At the PBE+D3(BJ) level, ZrHf2S4Se2 (#156) (-0.5% biaxial strain parallel to (0001)) shows a volume of 22 Å³/atom. At the DFT-r2SCAN level, Ga2PN (#115) shows a volume of 15 Å³/atom.